Simulation summary

formula	symmetry	case	functional	remark	result
Ir$_{4}$SiGe$_{3}$	#6	-	rSCAN	-	electronic density of states near the Fermi level (within about 0.2 eV) 0.488 states/eV per atom
SrCuOS	#6	-3% [100] uniaxial strain	r2SCAN	-	electronic density of states near the Fermi level (within about 0.2 eV) 0.302 states/eV per atom
Ba$_{2}$SnPbO$_{6}$	#123	-	PBE	doubtful	electronic density of states near the Fermi level (within about 0.2 eV) 0.041 states/eV per atom
NiAs-type NiBi	-	-	LDA	-	electronic density of states near the Fermi level (within about 0.2 eV) 0.630 states/eV per atom; mean Fermi speed 6.248 10⁵ m/s
Co$_{3}$Cu$_{3}$Ni$_{2}$	#25	keeping the Co$_{3}$Pd$_{3}$Ni$_{2}$ lattice	LAK	-	electronic density of states near the Fermi level (within about 0.2 eV) 0.716 states/eV per atom; spin polarization P close to the Fermi level -62.49 %; largest on-site spin moment 2.107 μB
HfTiGe$_{2}$Si$_{2}$	#5	biaxially strained by +1.2% in the (001) plane	PBEsol	-	electronic density of states near the Fermi level (within about 0.2 eV) 0.342 states/eV per atom; strain-induced change in total energy 3.952 meV atom⁻¹; half-trace of the in-plane stress tensor (compression negative) 3.409 GPa
GdScIr$_{4}$	#216	-	PBE	-	electronic density of states near the Fermi level (within about 0.2 eV) 0.633 states/eV per atom; spin polarization P close to the Fermi level 3.14 %; largest on-site spin moment 6.955 μB
NbHfPb2O6	P4/mmm	-	r2SCAN	-	electronic density of states near the Fermi level (within about 0.2 eV) 0.387 states/eV per atom